Calculated properties

Q: What does r2SCAN+rVV10 give for the band of the skeletal bend at CH bonded to two C (mixed with the C-C stretch of CH bonded to two C; skeletal bend at C bonded to two C and Si; the highest in wavenumber of 3 such; one mode per cell) at the reacting site after the step O-H* + SiPh(OMe)3 → O-SiPh(OMe)2* + MeOH on a-SiO2 with 4.1 surface OH sites per nm² (lateral cell size 1.5 nm²) (remark: not checked against measurements; one small patch, and a learned potential made the glass; the product may have lower forms)?
A: The IR band intensity per simulation cell (electric field along the surface normal) is 1.4 km/mol.

Q: What does RPBE on r2SCAN geometries give for dissolved Ru in TiB2 (space group P6/mmm) (rich limits set by the pure elements or spontaneous vacancies, ignoring other compounds) (remark: not checked against measurements; may not be converged with the cell's size; this route is in doubt)?
A: The activation energy for interstitial diffusion at equilibrium under Ti-rich conditions, referenced to the most stable site is 7.01 eV and the activation energy for interstitial diffusion at equilibrium under B-rich conditions, referenced to the most stable site is 10.12 eV.

Task: estimate the transition-state theory with Eckart tunneling on ωB97M-V//ωB97X-D3(BJ) result for the gas-phase oxidative addition CoCp(CO) + CH4 → CoH(CH3)Cp(CO) (remark: this method missed its lab check on rates; needs a change of spin, so may be far slower; may be far slower at low pressure).
Answer: log10 of the singlet-channel high-pressure limiting rate coefficient in cm³ molecule⁻¹ s⁻¹ at 100 °C -26.6, log10 of the singlet-channel high-pressure limiting rate coefficient in cm³ molecule⁻¹ s⁻¹ at 200 °C -23.9, log10 of the singlet-channel high-pressure limiting rate coefficient in cm³ molecule⁻¹ s⁻¹ at 300 °C -22.1 and log10 of the singlet-channel high-pressure limiting rate coefficient in cm³ molecule⁻¹ s⁻¹ at 400 °C -20.8

Task: estimate the BEEF-vdW on rescaled rev-vdW-DF2 geometries result for F migration (outward) at Mo3Si(110) (Si termination) (1.5 F atoms/nm², from the most stable subsurface site within 2.15 Å of the surface to the most stable surface site) (remark: not checked against measurements; the saddle leads to a state with a displaced host atom).
Answer: zero-point-exclusive overall barrier height 0.10 eV